{"formula": "nitrogen interstitial in the subsurface region of NiAl(100) (Al-terminated)", "case": "the most weakly bound atom of an adsorbed layer of 10.6 N atoms/nm² (7 per cell), with the others left on the surface, most stable site up to 2.15 Å deep", "xc": "rev-vdW-DF2", "remark": "metastable, as a structure with another adatom moved lies lower", "height of N above the clean surface's top atoms [Å]": -1.22, "distance from N to the nearest Al [Å]": 1.83, "distance from N to the nearest Ni [Å]": 2.03, "distance from N to the nearest other N of the layer [Å]": 2.82, "Bader charge of N [e]": -1.65}
{"formula": "subsurface interstitial N under the Mo/Si-terminated tetragonal MoSi2(110) surface", "case": "the most weakly bound atom of an adsorbed layer of 9.3 N atoms/nm² (5 per cell), with the others left on the surface, most stable site up to 2.15 Å deep", "xc": "rev-vdW-DF2", "remark": "the layer reconstructs the surface, and other reconstructions may be lower; a whole plane shifted sideways, so it may depend on the slab's size", "height of N above the clean surface's top atoms [Å]": -0.20, "distance from N to the nearest Si [Å]": 1.81, "distance from N to the nearest Mo [Å]": 2.15, "distance from N to the nearest other N of the layer [Å]": 2.48, "Bader charge of N [e]": -1.87}
{"formula": "N in a subsurface interstitial site below the Si-terminated (011) face of RhSi in the MnP structure", "case": "axes b < a < c, the most weakly bound atom of an adsorbed layer of 10.1 N atoms/nm² (8 per cell), with the others left on the surface, most stable site up to 2.15 Å deep", "xc": "rev-vdW-DF2", "remark": "a whole plane shifted sideways, so it may depend on the slab's size; in this small cell a structure with slid planes lies lower", "height of N above the clean surface's top atoms [Å]": -0.45, "distance from N to the nearest Si [Å]": 1.74, "distance from N to the nearest Rh [Å]": 2.06, "distance from N to the nearest other N of the layer [Å]": 2.75, "Bader charge of N [e]": -1.65}
{"formula": "saddle-point configuration for an inward N hop at the Al-terminated Al₃Ti(110) surface", "case": "the most weakly bound atom of an adsorbed layer of 5.7 N atoms/nm² (4 per cell), with the others left on the surface, between its most stable site on the surface and that up to 2.15 Å deep", "xc": "rev-vdW-DF2", "height of N above the clean surface's top atoms [Å]": -0.33, "distance from N to the nearest Ti [Å]": 1.85, "distance from N to the nearest Al [Å]": 1.85, "distance from N to the nearest other N of the layer [Å]": 2.97, "Bader charge of N [e]": -1.92}